{"compound": "tetragonal Ta2Pd intermetallic", "space_group": "P4/nmm, No. 129", "method": "r²SCAN", "remark": "metallic, and in good metals electrons carry most of the heat", "electronic thermal conductivity from the Wiedemann–Franz law at 300 K [W m-1 K-1]": 32, "Pugh ratio (K/G)": 2.93, "longitudinal elastic wave velocity (v_l) [km s⁻¹]": 4.47, "transverse sound velocity [km s⁻¹]": 2.16, "Debye velocity [km s⁻¹]": 2.43, "Debye temperature (Θ_D) [K]": 282, "minimum lattice contribution to the thermal conductivity [W m-1 K-1]": 0.74}